Computed values

[ωB97X-D3(BJ)] gas-phase oxidative addition NbHCp2 + SiH4 → NbH2(SiH3)Cp2: silicon–hydrogen distance across the broken bond in the product = 3.66 Å, Mayer's bond order for the ruptured silicon-hydrogen bond in the reaction product = 0.00, length of the new niobium–silicon bond in the reaction product = 2.55 Å, MBO(Nb–Si) for the new bond in the product = 0.87, length of the new niobium–hydrogen bond in the reaction product = 1.73 Å, MBO(Nb–H) for the new bond in the product = 0.87